Simulation summary

compound & system & theory & remark & Φ$_n$(top interface) − Φ$_n$(stoichiometric top interface) [eV] \\
\hline
short-circuited Ru(0001)/wurtzite Al$_{0.67}$Sc$_{0.33}$N(0001)/Ru(0001) capacitor & 8 cation planes thick, ordered alloy with zigzag chains of the rarer cation, hcp Ru strained to fit the film, abrupt single-domain model, with 2/3 N added for each outermost cation at its top interface, polarized toward the top interface & LDA on r2SCAN+rVV10 geometries & not checked against measurements & 0.34 \\